HSE06 + Boltzmann transport with a constant mean free path predicts that PdCd (P4/mmm) (r2SCAN structure) (remark: not checked against measurements) has a Δρ_⊥/ρ_0 (orbital, averaged over three axes, Bλ = 100 T·nm) of 0.80 %, a Δρ_⊥/ρ_0 (orbital, averaged over three axes, Bλ = 1000 T·nm) of 21 %, a longitudinal orbital MR ratio [ρ(B) − ρ(0)]/ρ(0) at Bℓ = 100 T nm, three-axis mean of 0.13 % and a longitudinal orbital MR ratio [ρ(B) − ρ(0)]/ρ(0) at Bℓ = 1000 T nm, three-axis mean of 3.0 %.
rev-vdW-DF2 gives the H-elimination step cyclo[C(CH2)CHCHCHCH]* → cyclo[C(CH)CHCHCHCH]* + H* on an Ru(0001) slab a carbon-hydrogen distance in the activated complex (bond being broken) of 1.62 Å, a TS imaginary mode frequency with a frozen slab (absolute value) of 819 1/cm, a net Bader charge of the adsorbate at the transition state of -0.62 e and a ZPE difference between transition state and initial state of -0.17 eV.
DFT (r2SCAN) predicts that interstitial H in amorphous InGaZnO4 of low density (5.53 g/cm³) (charge 0, with H bonded to Zn at 1.78 Å, Zn at 1.80 Å, and 2.46 Å from the nearest O) (remark: a learned potential made the glass) has a net atomic charge of H from Bader analysis of -0.21 e.
scalar-relativistic CCSD(T) predicts that an isolated pair of neutral Ca atoms (lowest electronic state found, relative to the separate atoms) (remark: not checked against measurements; less sure, as one determinant describes the pair poorly) has an interatomic potential at 0.25 Å of 5007.5 eV, an interatomic potential at 1.6 Å of 14.06 eV, an interatomic potential at 3.25 Å of 0.509 eV, an interatomic potential at 3.5 Å of 0.206 eV and an interatomic potential at 3.75 Å of 0.047 eV.
DFT-PBEsol gives wurtzite AlN co-doped with Mg (16.7% of cation sites) and Ti (16.7% of cation sites) ((0001) epitaxial film, -2% biaxial strain, alloy modeled by one Al32Mg8Ti8N48 SQS) (remark: not checked against measurements) a longitudinal sound velocity v_33^D of 9.62 km s⁻¹.
ωB97X-D3(BJ) gives the transition state of the gas-phase reaction Hf(CH3O)3Cp + Si(NH2)4 → Hf(CH3O)3(NH2) + Si(NH2)3(cyclo[CHCHCHCHCH]) (singlet path, step 1 of 2; second reactant: a molecular model of an amino group; surface modeled: silicon nitride) (remark: another of the model's groups binds in the highest saddle, which may lie too low) a silicon–carbon distance for the bond that the reaction forms of 2.43 Å and a Si-C MBO (bond formed on reaction) of 0.37.
RPBE on r2SCAN+rVV10 geometries predicts that one Ir adatom on free-standing monolayer h-BN with a four-atom hole (one N and its three neighbours) whose 6 rim atoms are replaced by O (remark: the same calculation in r2SCAN+rVV10 missed its lab check) has a maximum binding energy over all sites, relative to the free atom (positive = bound) of -0.03 eV, a relative energy of the permeation transition state (reference: isolated atom) of 1.12 eV, an energy relative to an adatom on the pristine sheet at its deepest site of 0.26 eV and a transition-state energy of through-layer migration, adatom on the pristine layer as reference of 1.35 eV.
r2SCAN + Landauer transport predicts that the interface between NaCl-type TaC(001) and fcc Rh(111) (written bottom/top, 3:5 surface unit cells matched, mismatch strain up to 2.2%, each crystal twisted by 14° from the previous one (close-packed rows)) (remark: this method missed its lab check on sharp joins of pure metals; an idealized interface; it has moments that may be an artifact) has a RA of 1.33 fΩ m², a mean probability of reflection for electrons arriving from the underlying TaC of 49.0 %, a mean probability of electron backscattering into the upper Rh for incidence from that side of 78.7 % and a Landauer conductance per unit area of 0.4798 ×10¹⁵ S/m².